Crystal; Space group; Method; Result
K₅Pb₂F₁₃; #12; r2SCAN; "average Bader charge of K 0.90 e; average Bader charge of Pb 2.50 e; average Bader charge of F -0.73 e"
Mg3AgGa2; P4/mmm; r2SCAN; "average Bader charge of Mg 1.55 e; average Bader charge of Ag -1.62 e; average Bader charge of Ga -1.52 e"
Sr3AsN; P21/m; r²SCAN+rVV10; "average Bader charge of Sr 1.38 e; average Bader charge of As -2.10 e; average Bader charge of N -2.03 e"
La₃Pt₄Sb₄; #71; r2SCAN; "average Bader charge of La 1.64 e; average Bader charge of Pt -1.13 e; average Bader charge of Sb -0.10 e"
NaHgBrF₂; #11; r²SCAN+rVV10; "average Bader charge of Na 0.90 e; average Bader charge of Hg 1.06 e; average Bader charge of Br -0.42 e; average Bader charge of F -0.77 e"
CaY4S7; Cm; r2SCAN; "average Bader charge of Ca 1.51 e; average Bader charge of Y 2.04 e; average Bader charge of S -1.38 e"
AgBiF5; C2/c; r2SCAN; "average Bader charge of Ag 1.25 e; average Bader charge of Bi 2.33 e; average Bader charge of F -0.72 e"
YSc₂SnC; #123; r2SCAN; "average Bader charge of Y 1.59 e; average Bader charge of Sc 1.52 e; average Bader charge of Sn -2.23 e; average Bader charge of C -2.39 e"
Ba3Pd4Au4; I-43m; r2SCAN; "average Bader charge of Ba 1.36 e; average Bader charge of Pd -0.28 e; average Bader charge of Au -0.75 e"
W₂Fe₃Al₂; #160; r2SCAN; "average Bader charge of W 0.19 e; average Bader charge of Fe -1.46 e; average Bader charge of Al 2.00 e"
Ba3InAlGe2; Imm2; r2SCAN; "average Bader charge of Ba 1.18 e; average Bader charge of In -0.74 e; average Bader charge of Al 0.62 e; average Bader charge of Ge -1.71 e"
Y₃Mg₃CuAgAl; #174; r2SCAN; "average Bader charge of Y 1.50 e; average Bader charge of Mg 1.25 e; average Bader charge of Cu -3.09 e; average Bader charge of Ag -2.50 e; average Bader charge of Al -2.66 e"